Calculated properties

We ran r²SCAN on a Zn atom (bonded to 4 O; 3.37 Å from the defect) at interstitial H (charge +1; as a hydroxyl; nearest metals In at 2.5 Å, In at 2.6 Å, In at 2.7 Å, Zn at 2.9 Å and Ga at 3.2 Å) in amorphous InGaZnO4 of low density (4.75 g/cm³) (remark: not checked against measurements; a learned potential made the glass; without the cell's charged background, about 0.2 eV higher per unit of positive charge; with the core hole its sign may differ) and found that its initial-state Zn 1s binding-energy shift (relative to its element's mean in the defect-free film) is 0.13 eV and its initial-state Zn 1s binding-energy shift (relative to the same atom without the defect) is 0.06 eV.